Computed values

hexagonal lithium peroxide / r²SCAN+rVV10 / G: 60 GPa / E-modulus: 145 GPa
orthorhombic lithium magnesium nitride / DFT-PBE / G: 77 GPa / E-modulus: 183 GPa